Simulation summary

1. elemental silicon-I, point defect Mg_{i}, net magnetization 0 μB (q = +2), 1 μB (q = +1): HISS (remark: depends on the cell's size) mass-weighted atomic displacement between the relaxed +2 and +1 charge states 0.21 amu^½ Å, maximum ionic displacement between the +2 and +1 charge states 0.01 Å
2. monoclinic hafnium dioxide [P21/c, monoclinic], point defect N_{O}, O site surrounded by 3 Hf atoms averaging 2.08 Å away, m_tot(q = 0) = 1 μB, m_tot(q = -1) = 0 μB, q = -1 not in its ground-state configuration: HISS (remark: one charge is never the lowest (negative U)) mass-weighted atomic displacement between the relaxed 0 and -1 charge states 2.89 amu^½ Å, maximum ionic displacement between the 0 and -1 charge states 0.14 Å
3. 4H-carborundum, point defect Cl_{C}, C_h site, net magnetic moment 0 μB at q = +3 and 1 μB at q = +2, not the lowest-energy form but a metastable one at q = +3: HSE06 hybrid DFT mass-weighted atomic displacement between the relaxed +3 and +2 charge states 1.35 amu^½ Å, maximum ionic displacement between the +3 and +2 charge states 0.23 Å
4. beta-trisilicon tetranitride [P63/m, hexagonal], point defect Bi_{Si}, net magnetization 0 μB (q = -1), 1 μB (q = -2): HSE06 hybrid DFT (remark: it has rearranged away from the named sites) mass-weighted atomic displacement between the relaxed -1 and -2 charge states 2.93 amu^½ Å, maximum ionic displacement between the -1 and -2 charge states 0.18 Å
5. alpha-quartz silicon dioxide, (Mg_{Si}–Sn_{Si}) defect complex, total magnetization (μB): 2 for q = +2, 1 for q = +1, metastable minimum for q = +1: DD-r2SCAN (remark: it has rearranged away from the named sites; the same atoms are lower as another defect) mass-weighted atomic displacement between the relaxed +2 and +1 charge states 2.85 amu^½ Å, maximum ionic displacement between the +2 and +1 charge states 0.29 Å
6. 2H-aluminium nitride, point defect Zn_{Al}, net magnetization 1 μB (q = 0), 0 μB (q = -1): r2SCAN meta-GGA mass-weighted atomic displacement between the relaxed 0 and -1 charge states 1.07 amu^½ Å, maximum ionic displacement between the 0 and -1 charge states 0.10 Å
7. zinc blende SiGe [F-43m, cubic], point defect W_{i}, ordered alloy, total magnetic moment 1 μB for q = +1 and 0 μB for q = 0: r2SCAN meta-GGA mass-weighted atomic displacement between the relaxed +1 and 0 charge states 1.43 amu^½ Å, maximum ionic displacement between the +1 and 0 charge states 0.08 Å
8. InGaZnO4 (indium gallium zinc oxide) [P2/m, monoclinic], point defect P_{O}, ordered cation arrangement, at the O site with 3 In and 1 Zn nearest neighbours, mean distance 2.12 Å, net magnetization 0 μB in charge state +7 and 1 μB in charge state +6, metastable structure in charge state +6: HISS (remark: it has rearranged away from the named sites; one charge is never the lowest (negative U); an unsure charge correction) mass-weighted atomic displacement between the relaxed +7 and +6 charge states 5.56 amu^½ Å, maximum ionic displacement between the +7 and +6 charge states 0.45 Å